Calculated properties

Calculations on In_6 on single-layer WSe2 (most stable flat-lying geometry) with r2SCAN+rVV10 yield a shortest In-In distance within the cluster of 2.96 Å, a shortest distance to a surface Se atom of 2.84 Å, a net Bader charge on the cluster of 0.59 e, a net Hirshfeld spin moment on the cluster of 0.0 μB and an adhesion energy against the free cluster frozen in this shape (positive if bound) of 2.19 eV.